The recoil ejection of HfCl from the surface of monoclinic HfO2(-111), initially bare, with O replaced by 2 Cl at 0.8 per nm² (kick along the outward normal to the group HfCl as a whole with ligands that it shared with its neighbours, which has 5 Hf-O, 1 Hf-Cl and 1 Cl-Hf bonds to the surface and whose Hf lies 1.77 Å below the highest atom, 1.31 nm² cell at 0 K) was studied in r2SCAN+rVV10 on r2SCAN geometries (remark: not checked against measurements), where its frozen-fragment dissociation energy for loss of neutral HfCl equals 21.90 eV.